Computed values

Crystal, Symmetry, System, Functional, Remark, E_vac − E_CBM [eV]
diarsenic trioxide, "C2, No. 5", "isolated sheet, 1 layer", rVV10, -, 2.25
anti-K2NiF4-type Br₂K₄O(100), -, 10.2 Å film, vdW-DF2, -, 2.46
As₂BaO₈V(100), "C2/m, No. 12", 8.2 Å film, DFT-HSE06, -, 5.50
rubidium calcium tin selenide (Rb₂CaSn₂Se₄), "C2/m, No. 12", "(010) surface, 6.2 Å film", DFT-HSE06, doubtful: the cell's symmetry or starting geometry may have kept it from a lower structure, 2.61